Computed values

- pair of neutral Ti and Ni atoms in vacuum, lowest electronic state found: scalar-relativistic r2SCAN highest occupied one-electron energy level at an internuclear separation of 1.8 Å -3.55 eV